GFN1-xTB (tight binding) run on WSeS [C2/m], C2/m order with 55% unlike pairs (remark: doubtful: it relaxed to a cell whose proportions differ from the given one's by over 8%) finished: energy per atom referenced to the C2/m-ordered phase with 65% unlike pairs = 2.872 meV atom⁻¹
PET-OMAD-S+D3(BJ) (machine-learned potential) run on WSeTe [P-6m2] finished: energy per atom referenced to the C2/m-ordered phase with 65% unlike pairs = 11.53 meV atom⁻¹